First-principles data

Q: What does r2SCAN with HSE06 band edges give for an yttrium substitutional on barium in 2H-barium nickelate (space group P63/mmc) (in the growth that favours it most) (remark: further charges may be stable)?
A: The midgap formation energy is 1.44 eV.